r2SCAN predicts that AuSbS2 (010) (space group P-1) (11.6 Å thick film) has a computed smallest direct gap of 1.236 eV.